Calculated properties

compound	space group	case	method	remark	interstitial I–vacancy binding energy without zero-point correction (positive = attractive) [eV]	trapping energy of interstitial iodine at the vacancy (positive if trapping is favourable, including r2SCAN zero-point energy) [eV]
AlRh	Pm-3m, cubic	I trapped at a vacancy of Al, I coordination: 8 Rh + 6 Al	RPBE on rescaled r2SCAN geometries	not checked against measurements; the small cell strains the interstitial, raising its energy	6.77	6.78